We ran r2SCAN + spin-orbit coupling on InGeF₃ (space group P2₁, monoclinic) and found that its VB spin splitting is 0.00 meV and its conduction-band spin splitting is 0.00 meV. When C4H4CuIN2S (space group P-1) is calculated with r2SCAN + spin-orbit coupling, the VB spin splitting is 0.00 meV, the spin-splitting parameter α of the valence band is 0.00 eV Å, the conduction-band spin splitting is 0.00 meV and the spin-splitting strength α in the conduction band is 0.00 eV Å. We ran r2SCAN + spin-orbit coupling on Zn3Al2Te6 (space group R3) and found that its VB spin splitting is 5 meV and its conduction-band spin splitting is 13 meV. We ran r2SCAN + spin-orbit coupling on P2Te4O13 (space group P21/c) and found that its VB spin splitting is 0.00 meV, its spin-splitting parameter α of the valence band is 0.00 eV Å, its conduction-band spin splitting is 0.00 meV and its spin-splitting strength α in the conduction band is 0.00 eV Å.